First-principles data

1. YAl$_{2}$Ge$_{2}$ (space group P$\bar{3}$m1, no. 164): SCAN DOS near E$_{F}$ (about ±0.4 eV) 0.278 states/eV per atom
2. ordered PtS0.5Se0.5Te (space group P3m1, no. 156): DFT (LDA) DOS near E$_{F}$ (about ±0.4 eV) 0.323 states/eV per atom
3. Nb$_{2}$CN (space group R$\bar{3}$m, no. 166): DFT-PBEsol DOS near E$_{F}$ (about ±0.4 eV) 0.438 states/eV per atom
4. Cu$_{3}$TeSe (space group Pm, no. 6), 2/2 SL: DFT-PBEsol DOS near E$_{F}$ (about ±0.4 eV) 0.411 states/eV per atom
5. BaSrTiRuO$_{6}$ (space group P4mm, no. 99), 1/1 SL: DFT-PBE (remark: doubtful) DOS near E$_{F}$ (about ±0.4 eV) 0.365 states/eV per atom
6. MoWSi$_{2}$C$_{4}$ (space group P3m1, no. 156), 1/1 SL: DFT (LDA) DOS near E$_{F}$ (about ±0.4 eV) 0.421 states/eV per atom
7. TaVCo$_{6}$ (space group Cmme, no. 67), 2/2 SL: DFT-PBEsol DOS near E$_{F}$ (about ±0.4 eV) 1.171 states/eV per atom, spin polarisation near the Fermi level -29.14 %, largest local spin magnetic moment μ$_{spin}$ 1.004 μ_B
8. CoPtGeSi (space group P4mm): optB88-vdW (remark: doubtful) DOS near E$_{F}$ (about ±0.4 eV) 0.525 states/eV per atom
9. SnPbZrRuO$_{6}$ (space group R3m, no. 160), 2/2 SL: DFT-PBE DOS near E$_{F}$ (about ±0.4 eV) 0.323 states/eV per atom, largest local spin magnetic moment μ$_{spin}$ 1.413 μ_B
10. CaLaPbSn5 (space group Pmm2), 3 + 3 superlattice: DFT-r2SCAN DOS near E$_{F}$ (about ±0.4 eV) 0.471 states/eV per atom
11. NiCuAl (space group P3m1, no. 156): DFT-PBEsol DOS near E$_{F}$ (about ±0.4 eV) 0.586 states/eV per atom
12. FeRuSiP (space group Pm), 1 + 1 superlattice: DFT-PBE DOS near E$_{F}$ (about ±0.4 eV) 0.574 states/eV per atom, spin polarisation near the Fermi level -16.69 %, largest local spin magnetic moment μ$_{spin}$ 0.710 μ_B
13. PtPdSiGe (space group Pc), 2 + 2 superlattice: optB86b-vdW DOS near E$_{F}$ (about ±0.4 eV) 0.311 states/eV per atom
14. face-centered cubic Ir: WC+SOC DOS near E$_{F}$ (about ±0.4 eV) 1.010 states/eV per atom
15. TaWSi2C4 (space group P2221), 2 + 2 superlattice: DFT-PBEsol DOS near E$_{F}$ (about ±0.4 eV) 0.535 states/eV per atom
16. CoNiPtCu$_{3}$ (space group P3m1, no. 156), 1/1 SL: DFT-r2SCAN DOS near E$_{F}$ (about ±0.4 eV) 0.622 states/eV per atom, spin polarisation near the Fermi level -51.26 %, largest local spin magnetic moment μ$_{spin}$ 1.969 μ_B
17. GaZnSb (space group F$\bar{4}$3m, no. 216): DFT-PBEsol DOS near E$_{F}$ (about ±0.4 eV) 0.293 states/eV per atom, highest Γ-point phonon frequency of the simulation cell 140.9 cm-1
18. Co2PdPtNi2 (space group P3m1), 1 + 1 superlattice: DFT-PBEsol DOS near E$_{F}$ (about ±0.4 eV) 1.193 states/eV per atom, spin polarisation near the Fermi level -64.35 %, largest local spin magnetic moment μ$_{spin}$ 1.812 μ_B
19. NbW$_{2}$ (space group Fmmm, no. 69): DFT-PBE DOS near E$_{F}$ (about ±0.4 eV) 0.475 states/eV per atom
20. NbRu$_{2}$Al (space group P4/mmm, no. 123): DFT-r2SCAN (remark: doubtful: the average over energy may be far from the value at the Fermi level itself, and can even change the other way) DOS near E$_{F}$ (about ±0.4 eV) 0.287 states/eV per atom
21. MnCrN2F2 (space group Cmmm), 1 + 1 superlattice: PBEsol+U DOS near E$_{F}$ (about ±0.4 eV) 0.225 states/eV per atom, spin polarisation near the Fermi level 98.80 %, largest local spin magnetic moment μ$_{spin}$ 3.697 μ_B
22. ordered Hf$_{0.5}$Zr$_{0.5}$C (space group P$\bar{6}$m2, no. 187): DFT-r2SCAN DOS near E$_{F}$ (about ±0.4 eV) 0.166 states/eV per atom
23. MnPtPdNi (space group Pmmm): vdW-DF2 DOS near E$_{F}$ (about ±0.4 eV) 0.867 states/eV per atom, spin polarisation near the Fermi level 0.10 %, largest local spin magnetic moment μ$_{spin}$ 3.652 μ_B
24. Mn2FePdNi4 (space group P-4m2), 2 + 2 superlattice: DFT-PBEsol DOS near E$_{F}$ (about ±0.4 eV) 1.216 states/eV per atom, spin polarisation near the Fermi level -11.29 %, largest local spin magnetic moment μ$_{spin}$ 3.256 μ_B
25. Zr$_{3}$O (space group P6$_{3}$22, no. 182): revPBE DOS near E$_{F}$ (about ±0.4 eV) 0.681 states/eV per atom
26. Ti$_{4}$AlGaC$_{2}$ (space group P$\bar{6}$m2, no. 187), 1/1 SL: RPBE DOS near E$_{F}$ (about ±0.4 eV) 0.380 states/eV per atom
27. HfTiSe$_{2}$TeS (space group P3m1, no. 156), 1/1 SL: PBE+D3(BJ) (remark: doubtful) DOS near E$_{F}$ (about ±0.4 eV) 0.261 states/eV per atom
28. PdPtBiSn (space group P3m1, no. 156), 3/3 SL: DFT-PBE (remark: doubtful: the k-mesh, or the interpolation on it, may be too coarse) DOS near E$_{F}$ (about ±0.4 eV) 0.483 states/eV per atom
29. NbMoSe2S2 (space group P3m1), 4 + 4 superlattice: PBE+D3(BJ) DOS near E$_{F}$ (about ±0.4 eV) 0.400 states/eV per atom
30. Ta$_{2}$CN (space group P$\bar{6}$m2, no. 187), 1/1 SL: BLYP DOS near E$_{F}$ (about ±0.4 eV) 0.522 states/eV per atom
31. In$_{2}$B$_{2}$N$_{2}$SbAs (space group R3m, no. 160), 1/1 SL: DFT-PBE DOS near E$_{F}$ (about ±0.4 eV) 0.089 states/eV per atom
32. TaRuRhCo (space group Pmmm, no. 47): DFT-PBEsol DOS near E$_{F}$ (about ±0.4 eV) 0.905 states/eV per atom